First-principles data

Hf2 O8 Pb1 Si1 in P2, fixed SnHf₂SiO₈ cell
functional: MS2
electron effective mass: 0.72 m_0